| Crystal | Symmetry | Case | Method | Remark | Result | experiment |
|---|---|---|---|---|---|---|
| Hf$_{2}$Ta$_{3}$C$_{5}$ (hafnium tantalum carbide) | R$\bar{3}$m, #166 | - | PET-MAD-S 1.6 (machine-learned potential) | - | G$_{VRH}$ 155.3 GPa; E$_{Hill}$ 385.0 GPa; elastic stiffness c11 453.2 GPa; elastic stiffness c12 133.8 GPa; elastic stiffness c13 166.6 GPa; elastic stiffness c33 376.0 GPa | - |
| MnZnSe$_{2}$ (manganese zinc selenide) | R3m, #160 | - | DFT-PBE | not the ground state | highest spin moment of any atom 4.221 Bohr magnetons | - |
| TaNb$_{3}$Se$_{6}$ (tantalum niobium selenide) | Pm, #6 | under biaxial strain of +2% in the (001) plane | DFT-PBEsol | - | distance from Nb to its farthest first-shell neighbor 2.988 Å; lattice strain Δd/d$_{0}$ of the (001) planes -1.527 % | - |
| ZrTiH$_{4}$ (zirconium titanium hydride) | C2/m, #12 | - | MACE-MPA-0 (machine-learned potential) | doubtful | atomic volume 8.3 Å3/atom | - |
| zirconium(IV) silicate (ZrSiO$_{4}$) | Cmmm, #65 | - | DFT-r2SCAN | doubtful: it includes the strain energy of another functional's geometry | formation energy -3.05 eV/atom | ZrSiO4 (zircon, I41/amd): formation enthalpy -2033.4 kJ/mol |
| Al2NP | P3m1 | +2.4% uniaxial strain along [1-100] | PET-OMAD-S (machine-learned potential) | - | minimum optical phonon frequency ω$_{min}$ at the Γ point (imaginary modes negative) 144.6 cm⁻¹ | - |
| CuPt-ordered AlGaAs$_{2}$ | - | - | DFT-PBEsol | - | unit-cell parameter a 4.011 Å; unit-cell edge length c 19.65 Å; mass density 4.486 g/cm^3; average nearest-neighbor distance 2.455 Å | - |
| CoIr$_{2}$Si$_{6}$ (cobalt iridium silicide) | P$\bar{3}$m1, #164 | - | DFT-PBEsol | - | mass density 7.867 g/cm^3; average nearest-neighbor distance 2.363 Å; unit-cell parameter a 3.919 Å; unit-cell edge length c 9.708 Å; mean distance d$_{avg}$ of the 8 nearest atoms from the Ir site 2.447 Å | - |
| Ga4Te2SeS | P3m1 | - | PBE+D3 | - | atomic volume 27.2 Å3/atom | - |
| HfMoN$_{2}$ (hafnium molybdenum nitride) | P$\bar{3}$m1, #164 | - | DFT (LDA) | doubtful: it includes the strain energy of another functional's geometry | formation energy -1.22 eV/atom | - |
| Bi$_{2}$CrS$_{2}$Te$_{2}$ | - | two-dimensional (2D) nanosheet | DFT-PBEsol | doubtful | vacuum work function 4.07 eV | - |
| CdHgS2 | Pmn21 | - | PBEsol+D3 | - | atomic volume 24.5 Å3/atom | - |